With HSE06, we obtain for the Mg_{Si}–B_{Si} complex in 4H-SiC (#186) (4H polytype, charge -1, spin 1, on the quasi-cubic site of Si and the quasi-cubic site of Si, about C1 symmetry, nucleus: C with 3 Si at 1.83 Å and 1 Mg at 2.09 Å, 3.6 Å from the atom with the most spin) (remark: the ground state is unsure) an A(¹³C) principal value (smallest in magnitude) of 1.05 MHz, an A(¹³C) principal value (second largest in magnitude) of 1.76 MHz, a ¹³C hyperfine tensor eigenvalue with the largest absolute value of 17.3 MHz and a core spin-polarisation contribution to the ¹³C Fermi contact term of -6.24 MHz.
Calculations on the S_{C}–Mg_{C} complex in cubic diamond (C) (charge +1, spin 1/2, about C3v symmetry, nucleus: C with 4 C at 1.54 to 1.57 Å, 2.55 Å from the atom with the most spin, mean of 3 alike) with HSE06 yield an A(¹³C) principal value (smallest in magnitude) of 10.2 MHz, an A(¹³C) principal value (second largest in magnitude) of 10.5 MHz, a ¹³C hyperfine tensor eigenvalue with the largest absolute value of 12.4 MHz and a core spin-polarisation contribution to the ¹³C Fermi contact term of -0.39 MHz.